Calculated properties

Compound, Case, Method, r(O-H) [Å], r(O-Si) [Å], O(surface)-In(adsorbate) bond distance [Å], H-bond distance between its own H and the accepting O atom [Å]
(101) surface of α-cristobalite SiO2 with a single-silanol density of 4.9 nm⁻², "surface O atom (bonded to H and Si, and to In of the adsorbate; donating an H bond to O; 0.2 Å below the adsorbate-free surface's top heavy atom) beside intact adsorbed InMe3, θ = 0.61 nm⁻²", r2SCAN+rVV10, 0.97, 1.65, 2.46, 2.26